[HSE06 ΔSCF on r2SCAN+rVV10 geometries] a-SiO₂ with OH coverage of 4.1 nm⁻², C atom (in a molecule with no bond to the surface; bonded to 2 H and 2 C; one of 2 alike) of intact adsorbed (benzene)(1,3-cyclohexadiene)ruthenium, adsorbate coverage of 0.69 per nm² (remark: its lab check passed, but had no case like this; one small patch, and a learned potential made the glass; the surface is metastable, as it has a lower form): carbon 1s ionisation energy referred to the adsorbate-free surface's vacuum level after calibration against a single measured line = 289.71 eV
[RPBE ΔSCF on r2SCAN+rVV10 geometries] clean Ru(0001), C atom (bonded to 3 H and C) of intact adsorbed Pt(MeCp)Me3, adsorbate coverage of 0.99 per nm² (remark: its lab check passed, but had no case like this; partly dissociated, with a bond stretched by over 18%; at best metastable, as a reacted form is lower): binding energy Eb of the carbon 1s level with respect to the Fermi energy after calibration to one experimental line = 284.97 eV
[r2SCAN ΔSCF on r2SCAN+rVV10 geometries] hydroxylated monoclinic HfO₂(1̄11) surface (2.3 terminal OH/nm², 2.3 bridging OH/nm²), C atom (in C10H31N5Ta; bonded to 3 H and N; one of 10 alike) of reacted Ta(NMe2)5 (turned into C10H31N5Ta (with H from the slab, on Hf and O)), adsorbate coverage of 0.76 per nm² (remark: its lab check passed, but had no case like this; other products may be lower): carbon 1s ionisation energy referred to the adsorbate-free surface's vacuum level after calibration against a single measured line = 290.03 eV
[PBEsol ΔSCF on r2SCAN+rVV10 geometries] Mo(110), with half a layer of O in threefold hollows (2×1), C atom (bonded to H and 2 C; one of 2 alike) of intact adsorbed thiophene, coverage 0.89 per nm² (remark: its lab check passed, but had no case like this): binding energy Eb of the carbon 1s level with respect to the Fermi energy after calibration to one experimental line = 284.47 eV
[PBEsol ΔSCF on r2SCAN+rVV10 geometries] amorphous Al2O3 with 7.2 F per nm², C atom (bonded to 3 H and Ga; one of 2 alike) of intact adsorbed GaMe3, coverage 0.90 per nm² (remark: its lab check passed, but had no case like this; one small patch, and a learned potential made the glass; the surface is metastable, as it has a lower form; at best metastable, as a reacted form is lower; a bond of the surface opens): carbon 1s ionisation energy referred to the adsorbate-free surface's vacuum level after calibration against a single measured line = 289.98 eV